First-principles data

crystal, space group, theory, result
Sc₆RhZn₂, Immm, r²SCAN, ε2^inter(3 eV) 9.3; ε2^inter(5 eV) 5.8
La2Ni2Ga3, C2/m, r²SCAN, ε2^inter(0.5 eV) 77; ε2^inter(0.75 eV) 50; ε2^inter(1 eV) 38; ε2^inter(1.25 eV) 31; ε2^inter(1.5 eV) 22; ε2^inter(2 eV) 20
V₂Co₂Pd, P4/mbm, r²SCAN, ε2^inter(3 eV) 31; ε2^inter(5 eV) 8.1
Ti₂S₃, P2₁/m, r²SCAN, ε2^inter(3 eV) 6.5; ε2^inter(5 eV) 7.9